- H-terminated Si(100)-(2×1) (initially one H per dimer atom) with 0.8 H atoms per nm² replaced by F, recoil ejection of SiF from the surface, COM kick to SiF along the outward normal, E_recoil = 8.685 eV, 3 Si-Si bonds to slab, group's Si at depth 1.51 Å from topmost atom, A_cell = 1.18 nm², T = 0 K, one run: r2SCAN molecular dynamics restoring force on SiF at 8.8 fs 3.47 eV/Å, restoring force on SiF at 19.3 fs 4.64 eV/Å, restoring force on SiF at 31.3 fs 2.37 eV/Å, restoring force on SiF at 44.8 fs 0.94 eV/Å, restoring force on SiF at 61.3 fs 1.17 eV/Å, restoring force on SiF at 80.8 fs 1.10 eV/Å